Calculated properties

HSEsol predicts that MnRh₅Cu₂ [I4/mmm] (biaxially strained by +1.6% in the (100) plane) has a theoretical band gap of 0.00 eV. HSE gives Al₂BP₂As [I4̄m2] a theoretical band gap of 1.47 eV. GAM gives ordered CdBe₂Se₁.₅Te₁.₅ [P3m1] (biaxially strained by +0.8% in the (0001) plane) a theoretical band gap of 0.56 eV. Measurements on unstrained AgCd2GaSe4 (phase not stated) find a band gap of 1.74 eV (77 K, approximate value). GGA-PBEsol gives AgCd₂GaSe₄ [Cm] (biaxially strained by +2% in the (010) plane) a theoretical band gap of 0.00 eV. HSE predicts that Hf₂Pb₂C [R3̄m] has a theoretical band gap of 0.00 eV. HSE gives ordered In₀.₂₅Ga₀.₂₅Al₀.₅Sb [P222] (+2.25% [010]/[100] shear strain) a theoretical band gap of 0.00 eV. HSE gives Ir₃Fe [Cmcm] (biaxially strained by -1% in the (001) plane) a theoretical band gap of 0.00 eV. HSE predicts that Al2OTe2 [Imm2] has a theoretical band gap of 3.25 eV.